Simulation summary

formula & symmetry & case & functional & energy of substitution [eV] \\
\hline
tantalum niobium carbide (TaNb$_{3}$C$_{3}$) & R3m & Mo dopant on a Nb site (site 2 of 3), (0001) biaxial strain ε$_{∥}$ = +1.5% (ordered-cell indexing), 1 of 12 sublattice sites & PET-OMAD-S (machine-learned potential) & 0.5 \\